Calculated properties

| Formula | Symmetry | observed | Theory | Result |
|---|---|---|---|---|
| sodium nickel cobalt oxide (NaNi$_2$CoO$_4$) | Cmmm | - | r2SCAN+U+rVV10 | K$_0$ 195 GPa |
| VO | Cmcm | VO (face-centred cubic, Fm-3m): formation enthalpy = -431.8 kJ/mol, or -2.238 eV/atom (298 K) | r2SCAN+U | heat of formation -2.11 eV/atom |
| GaAsO$_4$ (gallium(III) arsenate) | P2/c | GaAsO4 (P3121): formation enthalpy = -240.6 kcal/mol (298 K) | r2SCAN+rVV10 | heat of formation -1.70 eV/atom |
| sodium neodymium oxide (NaNdO$_2$) | I4$_1$/amd | - | r2SCAN | modulus of rigidity (G) 46 GPa; modulus of elasticity in tension 118 GPa |